Mg3Cu4Sn [I4/mmm] / PBEsol+D3(BJ) (remark: doubtful: it includes the strain energy of another functional's geometry) / formation energy from the elements -0.1 eV/atom
CsNa2Bi [Fm-3m] / MACE-MPA-0 (machine-learned potential) / formation energy from the elements -0.3 eV/atom
Zr3Ir2RhIn3 [P-62m] / r2SCAN+SOC / formation energy from the elements -0.8 eV/atom
AgAlO2 [I-42d] / LDA / formation energy from the elements -2.2 eV/atom
HfMo3C2N2 [R-3m] / r²SCAN / formation energy from the elements -0.3 eV/atom
CoNi3Ge2Si2 [Amm2] / rMS-RPBEl (remark: doubtful: it includes the strain energy of another functional's geometry) / formation energy from the elements -0.3 eV/atom
Ti2W2Cu3 [P3m1] / mBEEF (remark: doubtful: it includes the strain energy of another functional's geometry) / formation energy from the elements 0.1 eV/atom
Pt3Ni4Cu [I4/mmm] / rVV10 / formation energy from the elements 0.0 eV/atom